Computed values

GGA-PBE run on VCrH (Cm, monoclinic) finished: N(E) within ~0.2 eV of E_F = 0.610 states/eV per atom, mean Fermi speed = 2.763 10⁵ m/s